| Crystal | Symmetry | Case | Theory | Interatomic distance d_H–Y from the defect H, averaged over 4 adjacent Y atoms [Å] |
|---|---|---|---|---|
| cubic yttrium(III) oxide | Ia-3 | Zr_Y-H_i, defect charge 0, C1 point symmetry | HSE06 at r²SCAN's lattice | 2.316 |